We ran a mean-field microkinetic model on RPBE//rev-vdW-DF2 (worse than guessing on published processes) on thermal (plasma-free) ALD of Ru on Ru(10-15), Ru(chd)(CO)3 + H2 chemistry (doses: 10 Pa for 2 s then 100 Pa for 10 s, with 5 s purges, chd: 1,3-cyclohexadiene) (remark: this model missed its lab check; every site acts as a step edge in the model; the precursor already loosens a ligand as it lands; the model has no sink for the precursor's carbon, so any that stays limits growth; unlimited, CVD-like growth from an endless supply of gas, with solid C favoured; not yet steady) and found that its net Ru growth per cycle (300 °C) is 7.4 atoms/nm².